amorphous 2:3:1 indium-gallium-zinc oxide, O atom (bonded to 1 In and 2 Ga; 3.45 Å from the defect) at an O vacancy (charge +2; the missing O was bonded to 1 In, 1 Ga and 1 Zn; nearest metals In at 2.8 Å, Zn at 2.9 Å, Ga at 3.1 Å, In at 3.3 Å and Ga at 3.5 Å) by LAK on r²SCAN geometries (remark: such values missed their lab check; a learned potential made the glass; includes a lasting rearrangement of the glass) => C_Q(¹⁷O) 5.38 MHz